amorphous InGaZnO4, O atom (neighbours In at 2.16 Å (which has 6 O), In at 2.19 Å (6 O), In at 2.20 Å (4 O), In at 2.24 Å (6 O); 3.47 Å from the defect) at interstitial H (charge -1; as H on metal; nearest metals Zn at 1.8 Å, In at 1.8 Å, In at 2.6 Å, In at 3.2 Å and Ga at 3.3 Å) by HSE06 ΔSCF on r2SCAN geometries (remark: not checked against measurements; a learned potential made the glass; usually not the lowest form at this charge; includes a lasting rearrangement of the glass; without the cell's charged background, about 0.2 eV higher per unit of positive charge) -> ΔBE(O 1s) relative to the O mean in the defect-free film -0.55 eV